- CH2CHCCH2 adsorbed on Ru(10-15): rev-vdW-DF2 smallest bond length between C of the adsorbate and Ru of the surface 2.07 Å, smallest bond length between H of the adsorbate and Ru of the surface 1.99 Å, largest C-H bond length inside the adsorbate 1.15 Å, maximum C-C bond length within the adsorbate 1.46 Å